| formula | space group | theory | bulk modulus [GPa] |
|---|---|---|---|
| Mn$_2$LaSi$_2$B | P4/mmm, no. 123 | r²SCAN | 110 |